Simulation summary

At the MACE-MPA-0 (machine-learned potential) level, Fe<sub>4</sub>Sb<sub>2</sub>TeSe (No. 187) (2:2 superlattice) shows an average volume per atom of 17 Å3/atom.
At the r2SCAN level, BaPtAs (P63/mmc) (remark: doubtful: it includes the strain energy of another functional's geometry) shows an E<sub>form</sub> of -1.1 eV/atom.
According to r2SCAN, a sheet of ZrS2 (two layers, turned 180°, S over a deeper S) has an electron affinity χ of 5.3 eV.
According to PBE, HfTiN (P-421m) (2 + 2 superlattice) has a density of states within about 0.4 eV of the Fermi energy of 0.484 states/eV per atom.